r²SCAN+rVV10 gives the band of the Hf-O stretch of OH bonded to Hf (mixed with the motion of the slab's own bonds; the higher in wavenumber of 2 such; one mode per cell) at the reacting site before the step O-H* + O-Hf(OH)3* → (O)2Hf(OH)2* + H2O (earlier: HfCl4 binds at O-H and loses Cl as HCl, then H2O replaces the grafted group's Cl with OH, releasing HCl (three times)) on amorphous SiO2 with 4.1 OH per nm² (1.5 nm² cell) (remark: not checked against measurements; one small patch, and a learned potential made the glass; less sure, as it couples to atoms that were held) an infrared intensity (per cell, field normal to the surface) of 210 km/mol.